Within LDA, the (100) surface of Y2Cu2O5 (space group C2/m) (11.5 Å film) is found to have a WF of 5.40 eV. cubic Ra$_{2}$IrNiO$_{6}$ (space group Fm$\bar{3}$m, #225) was studied in r2SCAN, where its largest local magnetic moment (spin contribution) equals 1.753 Bohr magnetons. Within r2SCAN+rVV10, a sheet of CaPb2Br6 is found to have an E$_{vac}$ − E$_{CBM}$ of 3.77 eV. Cd$_{\mathrm{Zn}}$ (14-fold site) in tetragonal NbCu$_{2}$Zn$_{3}$ (space group P4/mmm, #123) (substitution level 1/12) was studied in PBEsol, where its substitutional energy equals 0.47 eV. The (010) surface of MgHg2Te3 (space group Cc) (20.6 Å film) was studied in HSE06, where its E$_{vac}$ − E$_{CBM}$ equals 4.18 eV. Cr$_{\mathrm{W}}$ in hexagonal WMoO$_{4}$ (space group P$\bar{6}$m2, #187) (+2% biaxial strain in the (0001) plane, 1/4 doping) was studied in B3LYP, where its calculated widest band gap in the vicinity of the Fermi level equals 1.227 eV and its calculated gap between the highest occupied and lowest unoccupied levels equals 1.227 eV. Neutral Sb$_{\mathrm{Al}}$ in orthorhombic InAlBSb$_{3}$ (space group Imm2, #44) (30-atom supercell, elemental reference states) was studied in LDA (remark: doubtful: it includes the strain energy of another functional's geometry), where its E$_{f}$ equals 1.78 eV. Within r2SCAN, Se substituting for Te (site 1 of 2) in Cu2ZnSiSTe3 (space group Cm) (1 in 12) is found to have a substitutional energy of -0.36 eV. Within TM, monoclinic Pb$_{2}$CdSeTe$_{2}$ (space group C2/m, #12) is found to have a calculated minimum direct band gap of 0.849 eV. Pt$_{\mathrm{Cr}}$ (6-fold site) in C14 TiCr$_{2}$ (substitution level 1/24) was studied in BEEF-vdW, where its N(E) within ~0.4 eV of E$_{F}$ equals 0.863 states/eV per atom. Within MN15-L, neutral V$_{\mathrm{Ti}}$ (site 2 of 2) in hexagonal Ti$_{6}$ZnBi (space group P$\bar{6}$m2, #187) (24-site supercell) is found to have a N(E) within ~0.4 eV of E$_{F}$ of 1.080 states/eV per atom. As$_{\mathrm{Se}}$ (site 5 of 5) in trigonal ZrSSe (space group P3m1, #156) (substitution level 1/15) was studied in r2SCAN, where its calculated gap between the highest occupied and lowest unoccupied levels equals 0.000 eV. tetragonal IrNi$_{3}$CuAl$_{5}$(1 1 0) surface (space group P4mm, #99) (6.2 Å thick film) was studied in LDA, where its WF equals 4.81 eV. VWGe4 (space group C2/m) was studied in r2SCAN, where its minimum distance between any two atoms equals 2.642 Å. Within WC, hexagonal ScNi$_{5}$ (space group P6/mmm, #191) is found to have a N(E) within ~0.4 eV of E$_{F}$ of 1.204 states/eV per atom, a spin polarisation in the vicinity of the Fermi level of -9.16 % and a largest local magnetic moment (spin contribution) of 0.146 Bohr magnetons. Within HSE06, a neutral F interstitial in YScO3 (space group R-3) (40-atom cell) is found to have a calculated widest band gap in the vicinity of the Fermi level of 3.279 eV, a calculated gap between the highest occupied and lowest unoccupied levels of 2.764 eV, a M$_{tot}$ per cell of 1 Bohr magnetons and a largest local magnetic moment (spin contribution) of 0.766 Bohr magnetons. In the lab, YScO3 (phase not stated) shows a band gap of 5.8 eV (film, co-sputtered on Ge). orthorhombic K$_{2}$NaLi$_{3}$Ni$_{2}$O$_{4}$ (space group C222, #21) was studied in HISS, where its largest local magnetic moment (spin contribution) equals 0.912 Bohr magnetons. trigonal In$_{2}$GaAs$_{2}$Sb (space group P$\bar{3}$m1, #164) was studied in PBEsol, where its N(E) within ~0.4 eV of E$_{F}$ equals 0.474 states/eV per atom. Within AM05, a film with its surfaces parallel to the (100) planes of SrZnAsF (~8 Å thick, outermost As replaced by P) is found to have an E$_{vac}$ − E$_{CBM}$ of 1.79 eV. Within BEEF-vdW, tetragonal Sc$_{2}$RuNi(1 1 0) surface (space group P4/mmm, #123) (9.0 Å thick film) is found to have a WF of 4.08 eV. orthorhombic Ta$_{2}$W$_{3}$Al$_{6}$ (space group Amm2, #38) was studied in r2SCAN, where its atomic volume equals 15.6 Å³/atom. tetragonal CuCdHgAlSe$_{4}$ (space group I$\bar{4}$, #82) was studied in r2SCAN, where its Debye characteristic temperature from elastic data equals 215.8 K. Within HSE06, monoclinic K$_{2}$CdSbH (space group P2$_{1}$/m, #11) is found to have a calculated minimum direct band gap of 1.549 eV. Within MS0, Li substituting for Ni in CuAl2-type Ta2Ni (space group I4/mcm) (1 in 8) (remark: doubtful: it includes the strain energy of another functional's geometry) is found to have a substitutional energy of 2.54 eV.